When an O atom (bonded to 1 In and 2 Ga; 2.77 Å from the defect) at an O vacancy (charge 0; the missing O was bonded to 1 In and 2 Ga; nearest metals Ga at 1.6 Å, Ga at 1.6 Å, In at 2.3 Å, Ga at 3.5 Å and Ga at 3.8 Å) in a-In–Ga–Zn–O with cation ratio In:Ga:Zn = 2:3:1 is calculated with DFT (r2SCAN) (remark: not checked against measurements; a learned potential made the glass; with the core hole its sign may differ), the initial-state oxygen 1s core-electron binding energy minus its mean value in the film without defects is -0.26 eV and the initial-state O 1s core-level binding energy shift relative to the same atom in the defect-free structure is -0.01 eV.